Ta at the Σ13 (431)[-111] symmetric tilt grain boundary in bcc Mo, one solute atom per 1.01 nm²
functional: RPBE
remark: the same calculation in r2SCAN missed its lab check
E_seg at the most favorable segregation site, relative to a substitutional site in bulk Mo (negative if bound): -0.20 eV